DFT results

junction between In<sub>0.4375</sub>Al<sub>0.1875</sub>Ga<sub>0.375</sub>P and GaAs on GaAs(001)
functional: HSE06+SOC
barrier height for electrons going from In<sub>0.4375</sub>Al<sub>0.1875</sub>Ga<sub>0.375</sub>P to GaAs: -0.304 eV
barrier height for holes going from In<sub>0.4375</sub>Al<sub>0.1875</sub>Ga<sub>0.375</sub>P to GaAs: -0.569 eV
calculated band gap of In<sub>0.4375</sub>Al<sub>0.1875</sub>Ga<sub>0.375</sub>P: 2.18 eV
calculated band gap of GaAs: 1.30 eV

junction between CdS and In<sub>0.25</sub>Al<sub>0.4375</sub>Ga<sub>0.3125</sub>As<sub>0.25</sub>P<sub>0.3125</sub>Sb<sub>0.4375</sub> on CdS(110)
functional: HSE06+SOC
remark: this method failed a lab check: barrier for electrons
barrier height for electrons going from CdS to In<sub>0.25</sub>Al<sub>0.4375</sub>Ga<sub>0.3125</sub>As<sub>0.25</sub>P<sub>0.3125</sub>Sb<sub>0.4375</sub>: 0.910 eV

junction between ZnS<sub>0.25</sub>Se<sub>0.375</sub>Te<sub>0.375</sub> and Zn<sub>0.3125</sub>Cd<sub>0.1875</sub>Mg<sub>0.5</sub>Se on CdS(001)
functional: HSE06+SOC
barrier height for electrons going from ZnS<sub>0.25</sub>Se<sub>0.375</sub>Te<sub>0.375</sub> to Zn<sub>0.3125</sub>Cd<sub>0.1875</sub>Mg<sub>0.5</sub>Se: -0.0884 eV
barrier height for holes going from ZnS<sub>0.25</sub>Se<sub>0.375</sub>Te<sub>0.375</sub> to Zn<sub>0.3125</sub>Cd<sub>0.1875</sub>Mg<sub>0.5</sub>Se: 0.909 eV
calculated band gap of ZnS<sub>0.25</sub>Se<sub>0.375</sub>Te<sub>0.375</sub>: 1.81 eV
calculated band gap of Zn<sub>0.3125</sub>Cd<sub>0.1875</sub>Mg<sub>0.5</sub>Se: 2.63 eV

junction between InAs<sub>1−x</sub>P<sub>x</sub> (x = 0.3125) and InAs<sub>1−x</sub>P<sub>x</sub> (x = 0.9375) on AlP<sub>0.3125</sub>Sb<sub>0.6875</sub>(001)
functional: HSE06+SOC
barrier height for electrons going from InAs<sub>0.6875</sub>P<sub>0.3125</sub> to InAs<sub>0.0625</sub>P<sub>0.9375</sub>: 0.295 eV
barrier height for holes going from InAs<sub>0.6875</sub>P<sub>0.3125</sub> to InAs<sub>0.0625</sub>P<sub>0.9375</sub>: 0.313 eV
calculated band gap of InAs<sub>0.6875</sub>P<sub>0.3125</sub>: 0.619 eV
calculated band gap of InAs<sub>0.0625</sub>P<sub>0.9375</sub>: 1.23 eV

junction between Si<sub>1−x</sub>Ge<sub>x</sub> (x = 0.65625) and Si<sub>1−x</sub>Ge<sub>x</sub> (x = 0.40625) on Si<sub>0.625</sub>Ge<sub>0.375</sub>(001)
functional: HSE06+SOC
barrier height for electrons going from Si<sub>0.34375</sub>Ge<sub>0.65625</sub> to Si<sub>0.59375</sub>Ge<sub>0.40625</sub>: -0.126 eV
barrier height for holes going from Si<sub>0.34375</sub>Ge<sub>0.65625</sub> to Si<sub>0.59375</sub>Ge<sub>0.40625</sub>: 0.259 eV
calculated band gap of Si<sub>0.34375</sub>Ge<sub>0.65625</sub>: 0.851 eV
calculated band gap of Si<sub>0.59375</sub>Ge<sub>0.40625</sub>: 0.984 eV

junction between In<sub>0.1875</sub>Al<sub>0.125</sub>Ga<sub>0.6875</sub>As and In<sub>0.6875</sub>Ga<sub>0.3125</sub>As<sub>0.3125</sub>P<sub>0.6875</sub> on GaAs(001)
functional: HSE06+SOC
barrier height for electrons going from In<sub>0.1875</sub>Al<sub>0.125</sub>Ga<sub>0.6875</sub>As to In<sub>0.6875</sub>Ga<sub>0.3125</sub>As<sub>0.3125</sub>P<sub>0.6875</sub>: -0.114 eV
barrier height for holes going from In<sub>0.1875</sub>Al<sub>0.125</sub>Ga<sub>0.6875</sub>As to In<sub>0.6875</sub>Ga<sub>0.3125</sub>As<sub>0.3125</sub>P<sub>0.6875</sub>: 0.171 eV
calculated band gap of In<sub>0.1875</sub>Al<sub>0.125</sub>Ga<sub>0.6875</sub>As: 1.23 eV
calculated band gap of In<sub>0.6875</sub>Ga<sub>0.3125</sub>As<sub>0.3125</sub>P<sub>0.6875</sub>: 1.29 eV

junction between Ge and Si<sub>1−x</sub>Ge<sub>x</sub> (x = 0.8125) on Ge<sub>0.875</sub>Sn<sub>0.125</sub>(110)
functional: HSE06+SOC
barrier height for electrons going from Ge to Si<sub>0.1875</sub>Ge<sub>0.8125</sub>: -0.00653 eV
barrier height for holes going from Ge to Si<sub>0.1875</sub>Ge<sub>0.8125</sub>: 0.0976 eV
calculated band gap of Ge: 0.335 eV
calculated band gap of Si<sub>0.1875</sub>Ge<sub>0.8125</sub>: 0.426 eV

junction between GaSb and In<sub>0.875</sub>Al<sub>0.125</sub>As<sub>0.75</sub>Sb<sub>0.25</sub> on GaSb(001)
functional: HSE06+SOC
barrier height for electrons going from GaSb to In<sub>0.875</sub>Al<sub>0.125</sub>As<sub>0.75</sub>Sb<sub>0.25</sub>: -0.684 eV
barrier height for holes going from GaSb to In<sub>0.875</sub>Al<sub>0.125</sub>As<sub>0.75</sub>Sb<sub>0.25</sub>: 0.371 eV
calculated band gap of GaSb: 0.589 eV
calculated band gap of In<sub>0.875</sub>Al<sub>0.125</sub>As<sub>0.75</sub>Sb<sub>0.25</sub>: 0.276 eV

junction between GaSb and In<sub>0.5625</sub>Al<sub>0.0625</sub>Ga<sub>0.375</sub>As<sub>0.5</sub>Sb<sub>0.5</sub> on GaSb(001)
functional: HSE06+SOC
barrier height for electrons going from GaSb to In<sub>0.5625</sub>Al<sub>0.0625</sub>Ga<sub>0.375</sub>As<sub>0.5</sub>Sb<sub>0.5</sub>: -0.452 eV
barrier height for holes going from GaSb to In<sub>0.5625</sub>Al<sub>0.0625</sub>Ga<sub>0.375</sub>As<sub>0.5</sub>Sb<sub>0.5</sub>: 0.238 eV
calculated band gap of GaSb: 0.589 eV
calculated band gap of In<sub>0.5625</sub>Al<sub>0.0625</sub>Ga<sub>0.375</sub>As<sub>0.5</sub>Sb<sub>0.5</sub>: 0.375 eV

Zn0.375Cd0.625S0.0625Se0.9375/AlAs0.5Sb0.5 on InP(110)
functional: HSE06+SOC
remark: this method failed a lab check: barrier for electrons
barrier height for electrons going from Zn<sub>0.375</sub>Cd<sub>0.625</sub>S<sub>0.0625</sub>Se<sub>0.9375</sub> to AlAs<sub>0.5</sub>Sb<sub>0.5</sub>: 0.860 eV

junction between InAs<sub>1−x</sub>Sb<sub>x</sub> (x = 0.5) and In<sub>0.5</sub>Ga<sub>0.5</sub>As<sub>0.5</sub>Sb<sub>0.5</sub> on GaSb(001)
functional: HSE06+SOC
barrier height for electrons going from InAs<sub>0.5</sub>Sb<sub>0.5</sub> to In<sub>0.5</sub>Ga<sub>0.5</sub>As<sub>0.5</sub>Sb<sub>0.5</sub>: 0.120 eV
barrier height for holes going from InAs<sub>0.5</sub>Sb<sub>0.5</sub> to In<sub>0.5</sub>Ga<sub>0.5</sub>As<sub>0.5</sub>Sb<sub>0.5</sub>: 0.141 eV
calculated band gap of InAs<sub>0.5</sub>Sb<sub>0.5</sub>: 0.0744 eV
calculated band gap of In<sub>0.5</sub>Ga<sub>0.5</sub>As<sub>0.5</sub>Sb<sub>0.5</sub>: 0.335 eV

junction between β-Al<sub>0.5</sub>In<sub>0.25</sub>Ga<sub>1.25</sub>O<sub>3</sub> and β-(Al<sub>x</sub>Ga<sub>1−x</sub>)<sub>2</sub>O<sub>3</sub> (x = 0.25) on β-Al<sub>0.75</sub>Ga<sub>1.25</sub>O<sub>3</sub>(−201)
functional: a dielectric-dependent hybrid+SOC
barrier height for electrons going from β-Al<sub>0.5</sub>In<sub>0.25</sub>Ga<sub>1.25</sub>O<sub>3</sub> to β-Al<sub>0.5</sub>Ga<sub>1.5</sub>O<sub>3</sub>: 0.100 eV
calculated band gap of β-Al<sub>0.5</sub>In<sub>0.25</sub>Ga<sub>1.25</sub>O<sub>3</sub>: 5.25 eV
calculated band gap of β-Al<sub>0.5</sub>Ga<sub>1.5</sub>O<sub>3</sub>: 5.61 eV

junction between Al<sub>x</sub>Ga<sub>1−x</sub>As (x = 0.875) and Zn<sub>x</sub>Cd<sub>1−x</sub>S (x = 0.5625) on Ge(110)
functional: HSE06+SOC
remark: this method failed a lab check: barrier for electrons
barrier height for electrons going from Al<sub>0.875</sub>Ga<sub>0.125</sub>As to Zn<sub>0.5625</sub>Cd<sub>0.4375</sub>S: -0.560 eV

junction between Al<sub>x</sub>Ga<sub>1−x</sub>N (x = 0.8125) and AlN on AlN(0001)
functional: HSE06+SOC
barrier height for electrons going from Al<sub>0.8125</sub>Ga<sub>0.1875</sub>N to AlN: 0.368 eV
calculated band gap of Al<sub>0.8125</sub>Ga<sub>0.1875</sub>N: 5.18 eV
calculated band gap of AlN: 5.64 eV

junction between InAs and Al<sub>0.8125</sub>Ga<sub>0.1875</sub>As<sub>0.25</sub>Sb<sub>0.75</sub> on InP(001)
functional: HSE06+SOC
barrier height for electrons going from InAs to Al<sub>0.8125</sub>Ga<sub>0.1875</sub>As<sub>0.25</sub>Sb<sub>0.75</sub>: 1.12 eV
barrier height for holes going from InAs to Al<sub>0.8125</sub>Ga<sub>0.1875</sub>As<sub>0.25</sub>Sb<sub>0.75</sub>: -0.184 eV
calculated band gap of InAs: 0.319 eV
calculated band gap of Al<sub>0.8125</sub>Ga<sub>0.1875</sub>As<sub>0.25</sub>Sb<sub>0.75</sub>: 1.26 eV

junction between InAs<sub>1−x</sub>P<sub>x</sub> (x = 0.375) and In<sub>x</sub>Al<sub>1−x</sub>As (x = 0.75) on InP(001)
functional: HSE06+SOC
barrier height for electrons going from InAs<sub>0.625</sub>P<sub>0.375</sub> to In<sub>0.75</sub>Al<sub>0.25</sub>As: 0.174 eV
barrier height for holes going from InAs<sub>0.625</sub>P<sub>0.375</sub> to In<sub>0.75</sub>Al<sub>0.25</sub>As: 0.00758 eV
calculated band gap of InAs<sub>0.625</sub>P<sub>0.375</sub>: 0.697 eV
calculated band gap of In<sub>0.75</sub>Al<sub>0.25</sub>As: 0.878 eV

junction between Al<sub>x</sub>Ga<sub>1−x</sub>As (x = 0.375) and Al<sub>x</sub>Ga<sub>1−x</sub>As (x = 0.1875) on GaAs(001)
functional: HSE06+SOC
barrier height for electrons going from Al<sub>0.375</sub>Ga<sub>0.625</sub>As to Al<sub>0.1875</sub>Ga<sub>0.8125</sub>As: -0.170 eV
barrier height for holes going from Al<sub>0.375</sub>Ga<sub>0.625</sub>As to Al<sub>0.1875</sub>Ga<sub>0.8125</sub>As: -0.109 eV
calculated band gap of Al<sub>0.375</sub>Ga<sub>0.625</sub>As: 1.81 eV
calculated band gap of Al<sub>0.1875</sub>Ga<sub>0.8125</sub>As: 1.53 eV

junction between In<sub>x</sub>Al<sub>1−x</sub>P (x = 0.375) and In<sub>x</sub>Al<sub>1−x</sub>As (x = 0.0625) on GaAs(110)
functional: HSE06+SOC
barrier height for electrons going from In<sub>0.375</sub>Al<sub>0.625</sub>P to In<sub>0.0625</sub>Al<sub>0.9375</sub>As: 0.0303 eV
barrier height for holes going from In<sub>0.375</sub>Al<sub>0.625</sub>P to In<sub>0.0625</sub>Al<sub>0.9375</sub>As: -0.325 eV
calculated band gap of In<sub>0.375</sub>Al<sub>0.625</sub>P: 2.19 eV
calculated band gap of In<sub>0.0625</sub>Al<sub>0.9375</sub>As: 1.90 eV

junction between Ba<sub>0.5</sub>Pb<sub>0.5</sub>Zr<sub>0.5</sub>Ti<sub>0.5</sub>O<sub>3</sub> and LaScO<sub>3</sub> on LaScO<sub>3</sub>(001)
functional: a dielectric-dependent hybrid+SOC
remark: this method failed a lab check: barrier for electrons
barrier height for electrons going from Ba<sub>0.5</sub>Pb<sub>0.5</sub>Zr<sub>0.5</sub>Ti<sub>0.5</sub>O<sub>3</sub> to LaScO<sub>3</sub>: 2.11 eV

junction between Al<sub>x</sub>Ga<sub>1−x</sub>As (x = 0.125) and In<sub>0.0625</sub>Al<sub>0.125</sub>Ga<sub>0.8125</sub>As on GaAs(001)
functional: HSE06+SOC
barrier height for electrons going from Al<sub>0.125</sub>Ga<sub>0.875</sub>As to In<sub>0.0625</sub>Al<sub>0.125</sub>Ga<sub>0.8125</sub>As: -0.0447 eV
barrier height for holes going from Al<sub>0.125</sub>Ga<sub>0.875</sub>As to In<sub>0.0625</sub>Al<sub>0.125</sub>Ga<sub>0.8125</sub>As: -0.0354 eV
calculated band gap of Al<sub>0.125</sub>Ga<sub>0.875</sub>As: 1.44 eV
calculated band gap of In<sub>0.0625</sub>Al<sub>0.125</sub>Ga<sub>0.8125</sub>As: 1.36 eV

junction between Zn<sub>0.6875</sub>Mg<sub>0.3125</sub>S<sub>0.1875</sub>Se<sub>0.8125</sub> and ZnSe<sub>1−x</sub>Te<sub>x</sub> (x = 0.5625) on InP(001)
functional: HSE06+SOC
barrier height for electrons going from Zn<sub>0.6875</sub>Mg<sub>0.3125</sub>S<sub>0.1875</sub>Se<sub>0.8125</sub> to ZnSe<sub>0.4375</sub>Te<sub>0.5625</sub>: 0.222 eV
barrier height for holes going from Zn<sub>0.6875</sub>Mg<sub>0.3125</sub>S<sub>0.1875</sub>Se<sub>0.8125</sub> to ZnSe<sub>0.4375</sub>Te<sub>0.5625</sub>: -0.814 eV
calculated band gap of Zn<sub>0.6875</sub>Mg<sub>0.3125</sub>S<sub>0.1875</sub>Se<sub>0.8125</sub>: 2.48 eV
calculated band gap of ZnSe<sub>0.4375</sub>Te<sub>0.5625</sub>: 1.89 eV

junction between Al<sub>x</sub>Ga<sub>1−x</sub>As (x = 0.1875) and In<sub>0.1875</sub>Al<sub>0.25</sub>Ga<sub>0.5625</sub>As<sub>0.9375</sub>Sb<sub>0.0625</sub> on GaAs(001)
functional: HSE06+SOC
barrier height for electrons going from Al<sub>0.1875</sub>Ga<sub>0.8125</sub>As to In<sub>0.1875</sub>Al<sub>0.25</sub>Ga<sub>0.5625</sub>As<sub>0.9375</sub>Sb<sub>0.0625</sub>: -0.0877 eV
barrier height for holes going from Al<sub>0.1875</sub>Ga<sub>0.8125</sub>As to In<sub>0.1875</sub>Al<sub>0.25</sub>Ga<sub>0.5625</sub>As<sub>0.9375</sub>Sb<sub>0.0625</sub>: -0.175 eV
calculated band gap of Al<sub>0.1875</sub>Ga<sub>0.8125</sub>As: 1.53 eV
calculated band gap of In<sub>0.1875</sub>Al<sub>0.25</sub>Ga<sub>0.5625</sub>As<sub>0.9375</sub>Sb<sub>0.0625</sub>: 1.27 eV

In0.875Al0.125P/InP on InP(110)
functional: HSE06+SOC
barrier height for electrons going from In<sub>0.875</sub>Al<sub>0.125</sub>P to InP: -0.128 eV
barrier height for holes going from In<sub>0.875</sub>Al<sub>0.125</sub>P to InP: -0.0246 eV
calculated band gap of In<sub>0.875</sub>Al<sub>0.125</sub>P: 1.54 eV
calculated band gap of InP: 1.38 eV

junction between In<sub>x</sub>Ga<sub>1−x</sub>As (x = 0.6875) and In<sub>0.1875</sub>Al<sub>0.8125</sub>As<sub>0.8125</sub>P<sub>0.1875</sub> on In<sub>0.5</sub>Al<sub>0.5</sub>As(001)
functional: HSE06+SOC
barrier height for electrons going from In<sub>0.6875</sub>Ga<sub>0.3125</sub>As to In<sub>0.1875</sub>Al<sub>0.8125</sub>As<sub>0.8125</sub>P<sub>0.1875</sub>: 0.801 eV
barrier height for holes going from In<sub>0.6875</sub>Ga<sub>0.3125</sub>As to In<sub>0.1875</sub>Al<sub>0.8125</sub>As<sub>0.8125</sub>P<sub>0.1875</sub>: 0.428 eV
calculated band gap of In<sub>0.6875</sub>Ga<sub>0.3125</sub>As: 0.479 eV
calculated band gap of In<sub>0.1875</sub>Al<sub>0.8125</sub>As<sub>0.8125</sub>P<sub>0.1875</sub>: 1.71 eV

junction between In<sub>x</sub>Ga<sub>1−x</sub>As (x = 0.25) and Al<sub>0.1875</sub>Ga<sub>0.8125</sub>As<sub>0.9375</sub>Sb<sub>0.0625</sub> on GaAs(001)
functional: HSE06+SOC
barrier height for electrons going from In<sub>0.25</sub>Ga<sub>0.75</sub>As to Al<sub>0.1875</sub>Ga<sub>0.8125</sub>As<sub>0.9375</sub>Sb<sub>0.0625</sub>: 0.350 eV
barrier height for holes going from In<sub>0.25</sub>Ga<sub>0.75</sub>As to Al<sub>0.1875</sub>Ga<sub>0.8125</sub>As<sub>0.9375</sub>Sb<sub>0.0625</sub>: 0.101 eV
calculated band gap of In<sub>0.25</sub>Ga<sub>0.75</sub>As: 0.950 eV
calculated band gap of Al<sub>0.1875</sub>Ga<sub>0.8125</sub>As<sub>0.9375</sub>Sb<sub>0.0625</sub>: 1.40 eV

junction between In<sub>0.1875</sub>Al<sub>0.0625</sub>Ga<sub>0.75</sub>As and In<sub>0.125</sub>Al<sub>0.1875</sub>Ga<sub>0.6875</sub>As<sub>0.75</sub>Sb<sub>0.25</sub> on GaAs(001)
functional: HSE06+SOC
barrier height for electrons going from In<sub>0.1875</sub>Al<sub>0.0625</sub>Ga<sub>0.75</sub>As to In<sub>0.125</sub>Al<sub>0.1875</sub>Ga<sub>0.6875</sub>As<sub>0.75</sub>Sb<sub>0.25</sub>: 0.236 eV
barrier height for holes going from In<sub>0.1875</sub>Al<sub>0.0625</sub>Ga<sub>0.75</sub>As to In<sub>0.125</sub>Al<sub>0.1875</sub>Ga<sub>0.6875</sub>As<sub>0.75</sub>Sb<sub>0.25</sub>: -0.294 eV
calculated band gap of In<sub>0.1875</sub>Al<sub>0.0625</sub>Ga<sub>0.75</sub>As: 1.12 eV
calculated band gap of In<sub>0.125</sub>Al<sub>0.1875</sub>Ga<sub>0.6875</sub>As<sub>0.75</sub>Sb<sub>0.25</sub>: 1.06 eV

junction between In<sub>0.5625</sub>Al<sub>0.4375</sub>As<sub>0.4375</sub>P<sub>0.5625</sub> and In<sub>x</sub>Al<sub>1−x</sub>As (x = 0.5) on AlP<sub>0.375</sub>Sb<sub>0.625</sub>(110)
functional: HSE06+SOC
barrier height for electrons going from In<sub>0.5625</sub>Al<sub>0.4375</sub>As<sub>0.4375</sub>P<sub>0.5625</sub> to In<sub>0.5</sub>Al<sub>0.5</sub>As: -0.0441 eV
barrier height for holes going from In<sub>0.5625</sub>Al<sub>0.4375</sub>As<sub>0.4375</sub>P<sub>0.5625</sub> to In<sub>0.5</sub>Al<sub>0.5</sub>As: -0.114 eV
calculated band gap of In<sub>0.5625</sub>Al<sub>0.4375</sub>As<sub>0.4375</sub>P<sub>0.5625</sub>: 1.54 eV
calculated band gap of In<sub>0.5</sub>Al<sub>0.5</sub>As: 1.38 eV

junction between GaAs<sub>1−x</sub>Sb<sub>x</sub> (x = 0.1875) and AlP<sub>1−x</sub>Sb<sub>x</sub> (x = 0.4375) on GaAs(001)
functional: HSE06+SOC
barrier height for electrons going from GaAs<sub>0.8125</sub>Sb<sub>0.1875</sub> to AlP<sub>0.5625</sub>Sb<sub>0.4375</sub>: -0.0606 eV
barrier height for holes going from GaAs<sub>0.8125</sub>Sb<sub>0.1875</sub> to AlP<sub>0.5625</sub>Sb<sub>0.4375</sub>: 0.305 eV
calculated band gap of GaAs<sub>0.8125</sub>Sb<sub>0.1875</sub>: 0.989 eV
calculated band gap of AlP<sub>0.5625</sub>Sb<sub>0.4375</sub>: 1.23 eV

junction between In<sub>x</sub>Ga<sub>1−x</sub>As (x = 0.5625) and In<sub>0.75</sub>Al<sub>0.25</sub>As<sub>0.6875</sub>P<sub>0.3125</sub> on InAs(001)
functional: HSE06+SOC
barrier height for electrons going from In<sub>0.5625</sub>Ga<sub>0.4375</sub>As to In<sub>0.75</sub>Al<sub>0.25</sub>As<sub>0.6875</sub>P<sub>0.3125</sub>: 0.388 eV
barrier height for holes going from In<sub>0.5625</sub>Ga<sub>0.4375</sub>As to In<sub>0.75</sub>Al<sub>0.25</sub>As<sub>0.6875</sub>P<sub>0.3125</sub>: 0.264 eV
calculated band gap of In<sub>0.5625</sub>Ga<sub>0.4375</sub>As: 0.208 eV
calculated band gap of In<sub>0.75</sub>Al<sub>0.25</sub>As<sub>0.6875</sub>P<sub>0.3125</sub>: 0.860 eV

Si0.96875Sn0.03125/Si0.65625Ge0.34375 on Si(001)
functional: HSE06+SOC
barrier height for electrons going from Si<sub>0.96875</sub>Sn<sub>0.03125</sub> to Si<sub>0.65625</sub>Ge<sub>0.34375</sub>: 0.123 eV
barrier height for holes going from Si<sub>0.96875</sub>Sn<sub>0.03125</sub> to Si<sub>0.65625</sub>Ge<sub>0.34375</sub>: -0.219 eV
calculated band gap of Si<sub>0.96875</sub>Sn<sub>0.03125</sub>: 0.971 eV
calculated band gap of Si<sub>0.65625</sub>Ge<sub>0.34375</sub>: 0.875 eV

junction between GaAs and GaAs<sub>1−x</sub>Sb<sub>x</sub> (x = 0.3125) on GaAs(001)
functional: HSE06+SOC
barrier height for electrons going from GaAs to GaAs<sub>0.6875</sub>Sb<sub>0.3125</sub>: 0.0780 eV
barrier height for holes going from GaAs to GaAs<sub>0.6875</sub>Sb<sub>0.3125</sub>: -0.474 eV
calculated band gap of GaAs: 1.30 eV
calculated band gap of GaAs<sub>0.6875</sub>Sb<sub>0.3125</sub>: 0.909 eV

Al0.125Ga0.875Sb/Al0.1875Ga0.8125Sb on GaSb(001)
functional: HSE06+SOC
barrier height for electrons going from Al<sub>0.125</sub>Ga<sub>0.875</sub>Sb to Al<sub>0.1875</sub>Ga<sub>0.8125</sub>Sb: 0.0593 eV
barrier height for holes going from Al<sub>0.125</sub>Ga<sub>0.875</sub>Sb to Al<sub>0.1875</sub>Ga<sub>0.8125</sub>Sb: 0.0243 eV
calculated band gap of Al<sub>0.125</sub>Ga<sub>0.875</sub>Sb: 0.716 eV
calculated band gap of Al<sub>0.1875</sub>Ga<sub>0.8125</sub>Sb: 0.800 eV